Simulation summary

## trigonal In6P3As2Sb [P3m1]
GGA-PBEsol results
formation energy: -0.1 eV/atom

## chalcopyrite ZnSnN2 [I-42d], -1% biaxial strain in the (001) plane
HSE06 results
remark: without LO-TO splitting
highest zone-center phonon: 695 cm-1

## cubic SrGeCl6 [Fm-3m]
HSE06 results
remark: doubtful
hole mass (harmonic mean over directions): 2.184 m_e

## tetragonal Al2ZnW [I-4m2], (001) biaxial strain, ε = +1%
r2SCAN+rVV10 results
density of states within about 0.2 eV of the Fermi level: 0.124 states/eV per atom
energy relative to the unstrained cell: 3.341 meV/atom
mean in-plane stress, positive in tension: 3.644 GPa